First-principles data

MoF6 adsorbed on a full inhibitor layer of trimethoxy(propyl)silane (bound by Si(nPr)(OMe)3 + H* → SiC5H13O2* + CH4O; 2.8 per nm²), less one molecule per cell, on a-SiO2 slab with 4.1 surface OH per nm² (lateral cell area: 1.45 nm²) was studied in transition-state theory on r2SCAN+rVV10 (remark: not checked against measurements; one patch of a glass that a learned potential made; the slab has a lower form; with estimated vibrations), where its k_B T² d ln k_des/dT for molecular desorption at 400 °C equals 0.43 eV, its log10 of the pre-exponential for desorption of the adsorbed molecule without reaction, in s⁻¹, at 400 °C equals 15.3, its log10 k_des (k_des in s⁻¹) for desorption of the intact molecule at 250 °C equals 11.2, its log10 k_des (k_des in s⁻¹) for desorption of the intact molecule at 400 °C equals 12.1 and its log10 k_des (k_des in s⁻¹) for desorption of the intact molecule at 550 °C equals 12.7.